DFT results

amorphous Ga-Zn oxide (Ga:Zn = 1:5), Ga atom (bonded to 4 O; 3.72 Å from the defect) at an O vacancy holding one H (charge +1; as H on metal; the missing O was bonded to 4 Zn; nearest metals Zn at 1.6 Å, Zn at 2.0 Å, Zn at 2.1 Å, Zn at 2.9 Å and Zn at 3.5 Å) / HSE06 on r2SCAN geometries (remark: such values missed their lab check; a learned potential made the glass) / quadrupole coupling C_Q of ⁷¹Ga: 8.1 MHz
amorphous In-Ga oxide (In:Ga = 1:5), Ga atom (bonded to 5 O at 1.85 to 2.03 Å), defect-free, quenched sample 6 / LAK on r2SCAN geometries (remark: such values missed their lab check; a learned potential made the glass) / quadrupole coupling C_Q of ⁷¹Ga: 11.4 MHz
Ga2O3 in the amorphous phase, Ga atom (bonded to 5 O at 1.86 to 2.01 Å), melt-quench model no. 8, without defects / LAK on r2SCAN geometries (remark: such values missed their lab check; a learned potential made the glass) / quadrupole coupling C_Q of ⁷¹Ga: 10.7 MHz
amorphous Ga-Zn mixed oxide with a molar Ga-to-Zn ratio of 1:2, Ga atom (bonded to 5 O at 1.81 to 2.21 Å), melt-quench model no. 7, without defects / LAK on r2SCAN geometries (remark: such values missed their lab check; a learned potential made the glass) / quadrupole coupling C_Q of ⁷¹Ga: 24.5 MHz
amorphous In-Ga-Zn oxide (In:Ga:Zn = 1:3:6), Ga atom (bonded to 4 O; 2.82 Å from the defect) at interstitial H (charge +1; as a hydroxyl; nearest metals Zn at 2.4 Å, Zn at 2.4 Å, Zn at 2.5 Å, In at 2.8 Å and Ga at 2.8 Å) / HSE06 on r2SCAN geometries (remark: such values missed their lab check; a learned potential made the glass; includes a lasting rearrangement of the glass) / quadrupole coupling C_Q of ⁷¹Ga: -10.3 MHz
a-InGaZnO (In:Ga:Zn = 2:3:1), Ga atom (bonded to 5 O at 1.87 to 2.01 Å), melt-quench model no. 3, without defects / LAK on r2SCAN geometries (remark: such values missed their lab check; a learned potential made the glass) / quadrupole coupling C_Q of ⁷¹Ga: -7.6 MHz
amorphous Ga-Zn mixed oxide with a molar Ga-to-Zn ratio of 5:1, Ga atom (bonded to 4 O and 1 H; to 5 O without the defect; 1.78 Å from the defect) at an O vacancy holding one H (charge +1; as H on metal; the missing O was bonded to 3 Ga; nearest metals Ga at 1.8 Å, Ga at 1.8 Å, Ga at 2.0 Å, Zn at 2.9 Å and Ga at 3.0 Å) / r2SCAN (remark: such values missed their lab check; a learned potential made the glass) / quadrupole coupling C_Q of ⁷¹Ga: 24.3 MHz / field-gradient asymmetry η: 0.73
a-InGaZnO (In:Ga:Zn = 1:4:1), Ga atom (with a share of the trapped electrons; neighbours O at 1.86, 1.91 and 2.05 Å; nearest metal Zn at 2.39 Å; 3.89 Å from the defect) at an O vacancy holding one H (charge -1; as H on metal; the missing O was bonded to 1 In, 1 Ga and 2 Zn; nearest metals Zn at 1.9 Å, Zn at 2.0 Å, Ga at 2.2 Å, In at 2.2 Å and Ga at 3.4 Å) / LAK on r2SCAN geometries (remark: such values missed their lab check; a learned potential made the glass; metals trap two of the electrons, and in HSE06 such forms are almost never as stable as charge +1; includes a lasting rearrangement of the glass) / quadrupole coupling C_Q of ⁷¹Ga: 25.4 MHz / field-gradient asymmetry η: 0.83
amorphous In-Ga oxide (In:Ga = 2:1), Ga atom (bonded to 5 O; 3.61 Å from the defect) at interstitial H (charge -1; as a hydroxyl; nearest metals Ga at 2.4 Å, In at 2.7 Å, In at 2.8 Å, Ga at 2.8 Å and In at 3.0 Å) / r2SCAN (remark: such values missed their lab check; a learned potential made the glass; it may ionize in a larger cell; metals trap two of the electrons, and in HSE06 such forms are almost never as stable as charge +1; the sign means little, as η is near 1) / quadrupole coupling C_Q of ⁷¹Ga: 13.5 MHz / field-gradient asymmetry η: 0.93
amorphous In-Ga-Zn oxide (In:Ga:Zn = 1:1:2), Ga atom (bonded to 4 O; 3.51 Å from the defect) at interstitial H (charge -1; as H on metal; nearest metals Ga at 1.7 Å, Zn at 1.8 Å, Zn at 2.3 Å, Ga at 2.4 Å and Ga at 3.5 Å) / LAK on r2SCAN geometries (remark: such values missed their lab check; a learned potential made the glass; usually not the lowest form at this charge) / quadrupole coupling C_Q of ⁷¹Ga: -11.9 MHz
amorphous In-Ga mixed oxide with a molar In-to-Ga ratio of 1:2, Ga atom (neighbours O at 1.82, 1.83, 1.84 and 1.97 Å; nearest metal Ga at 3.07 Å; 2.31 Å from the defect) at interstitial H (charge +1; as a hydroxyl; nearest metals Ga at 2.3 Å, In at 2.6 Å, In at 2.6 Å, Ga at 2.7 Å and Ga at 2.7 Å) / r2SCAN (remark: such values missed their lab check; a learned potential made the glass) / quadrupole coupling C_Q of ⁷¹Ga: 25.1 MHz / field-gradient asymmetry η: 0.44
a-InGaZnO (In:Ga:Zn = 3:1:1), Ga atom (bonded to 4 O; 3.26 Å from the defect) at an O vacancy holding one H (charge -1; as H on metal; the missing O was bonded to 2 In and 2 Zn; nearest metals Zn at 1.7 Å, Zn at 1.9 Å, In at 2.4 Å, Zn at 2.5 Å and Ga at 3.2 Å) / r2SCAN (remark: such values missed their lab check; a learned potential made the glass; it may ionize in a larger cell; metals trap two of the electrons, and in HSE06 such forms are almost never as stable as charge +1; includes a lasting rearrangement of the glass) / quadrupole coupling C_Q of ⁷¹Ga: 23.2 MHz / field-gradient asymmetry η: 0.44